DFT results

Q: What does optB88-vdW give for Cu2Au3 (space group C2/m)?
A: The density of states within about 0.2 eV of the Fermi energy is 0.287 states/eV per atom.

Q: What does HSE12 give for a phosphorus substitutional on sulfur (P_S) in a sheet of In2TeS (1 in 9) (remark: doubtful)?
A: The theoretical largest energy gap near the Fermi level is 1.084 eV.

Q: What does HSE06 give for Ga4CuIr2Sr(11-20) surface (space group R-3m) (6.3 Å film) (remark: doubtful: it includes the strain energy of another functional's geometry)?
A: The specific surface energy is 1.03 J m-2.

Task: estimate the r2SCAN result for ZnSc2(100) surface (space group I4/mmm) (8.1 Å film).
Answer: vacuum work function 3.33 eV